First-principles data

HSE06 predicts that oxygen vacancy near the interface of (0001)-oriented GaN with Al2O3 (3.8 Å inside the a-Al2O3 layer, measured from interface 2 with the N-face (000-1) of GaN, site bonded to 4 Al atoms) (remark: one site in one model; one charge is only metastable; the glass itself may hold the carrier; not converged with the cell's size; a lower structure may be missing; this method missed its lab check; includes rebonding) has a vertical charge transition level above the GaN VBM (charge +1 → +2) of 1.69 eV, a Franck-Condon shift in the final state of the +1 → +2 charge transition of 1.90 eV and a mass-weighted atomic displacement on charge capture or emission, ΔQ (+2/+1) of 6.3 amu^½ Å. HSE06 predicts that an N vacancy near the interface of Si3N4 on the polar faces of GaN (6.0 Å into the GaN from interface 2, the N face, (000-1), of GaN against Si3N4, at a site bonded to 4 Ga) (remark: one site in one model; this method missed its lab check) has a vertical charge transition level above the GaN VBM (charge +1 → 0) of 3.69 eV, a Franck-Condon shift in the final state of the +1 → 0 charge transition of 0.61 eV, a vertical charge transition level above the GaN VBM (charge 0 → +1) of 2.25 eV, a Franck-Condon shift in the final state of the 0 → +1 charge transition of 0.83 eV and a mass-weighted atomic displacement on charge capture or emission, ΔQ (+1/0) of 3.3 amu^½ Å.